Simulation summary

The (110) surface plane of PtAu (No. 123) (6.0 Å film) was studied in DFT-PBE, where its surface energy equals 1.32 J/m2.

Within rigid-ion Morse (force field), the (100) surface plane of SiO2 (silicon dioxide) (No. 33) (5.1 Å film) (remark: doubtful) is found to have a surface energy of 1.42 J/m2. Experiment gives SiO2 (amorphous) a mean surface energy of 0.27 J/m² (surface enthalpy).

Within DFT-PBE, the (11-20) surface plane of HfWN2 (No. 187) (4.4 Å film) is found to have a surface energy of 1.66 J/m2.

Within CHGNet 0.3.0 (machine-learned potential), the (100) surface plane of α-LiSiNO (7.9 Å film) is found to have a surface energy of 1.21 J/m2.

Within DFT-PBE, the (11-20) surface plane of Ta2Nb2C3 (No. 160) (6.2 Å film) (remark: doubtful: it includes the strain energy of another functional's geometry) is found to have a surface energy of 3.29 J/m2.

The (11-20) surface plane of NiAs-type chromium antimonide (6.0 Å film) was studied in DFT-PBE, where its surface energy equals 1.09 J/m2.

The (11-20) surface plane of LiCdSn (No. 194) (4.8 Å film) was studied in PET-MAD-S 1.6 (machine-learned potential), where its surface energy equals 0.53 J/m2.

Within PW91, the (0001) surface plane of 1T-Li2MnO2 (15.7 Å film) (remark: doubtful: it includes the strain energy of another functional's geometry) is found to have a surface energy of 0.47 J/m2.

The (100) surface of SrCu2Sb2 (P4/nmm) (4.5 Å film) was studied in PET-OMAD-S (machine-learned potential), where its surface energy equals 0.60 J/m2.

Within MACE-MPA-0 (machine-learned potential), the (001) surface of ZnSn2O5 (Cmcm) (15.6 Å film) is found to have a surface energy of 1.44 J/m2.

Within DFT-PBE, the (11-20) surface of EuGe2-type CaSi2 (P-3m1) (7.8 Å film) is found to have a surface energy of 0.79 J/m2.

Within SevenNet-l3i5 (machine-learned potential), the (11-20) surface of CoPtSi4 (R-3m) (7.7 Å film) is found to have a surface energy of 1.24 J/m2.

Within DFT-PBEsol, the (11-20) surface of NiAl3 (R-3m) (7.2 Å film) is found to have a surface energy of 1.55 J/m2.

Within MACE-MPA-0 (machine-learned potential), the (100) surface of BaPtSi3 (I4mm) (4.4 Å film) is found to have a surface energy of 0.70 J/m2.

Within MACE-MPA-0 (machine-learned potential), the (11-20) surface plane of RuIr (No. 187) (8.1 Å film) is found to have a surface energy of 3.12 J/m2.

The (110) surface plane of Li3Ag (No. 225) (6.8 Å film) was studied in AM05, where its surface energy equals 0.74 J/m2.

The (11-20) surface plane of Al3P2As (No. 156) (5.9 Å film) was studied in DFT-PBEsol, where its surface energy equals 0.97 J/m2.

The (001) surface plane of EuTe (europium(II) telluride) (No. 225) (9.6 Å film) was studied in MACE-MPA-0 (machine-learned potential), where its surface energy equals 0.33 J/m2.

Within MACE-MPA-0 (machine-learned potential), the (110) surface plane of RuRhGa2 (No. 225) (8.5 Å film) is found to have a surface energy of 1.59 J/m2.

The (111) surface plane of Al3Co (No. 221) (4.3 Å film) was studied in DFT-PBE (remark: doubtful: it includes the strain energy of another functional's geometry), where its surface energy equals 0.87 J/m2.

The (100) surface plane of ε-Au3In (9.4 Å film) was studied in PBE+D3(BJ) (remark: doubtful: it includes the strain energy of another functional's geometry), where its surface energy equals 1.35 J/m2.

The (10-10) surface of CrFe2 (P-3m1) (6.9 Å film) was studied in PET-OMat-S (machine-learned potential), where its surface energy equals 2.88 J/m2.

Within DFT-PBEsol, the (110) surface plane of LiSi2N3 (No. 36) (4.6 Å film) (remark: doubtful: it includes the strain energy of another functional's geometry) is found to have a surface energy of 1.76 J/m2.

Within SevenNet-0 (machine-learned potential), the (010) surface plane of AgTlTe (No. 62) (7.4 Å film) (remark: doubtful: the cells may differ in a second way, such as a distortion that only some of them made, so their differences needn't come from the stated change) is found to have a surface energy of 0.17 J/m2.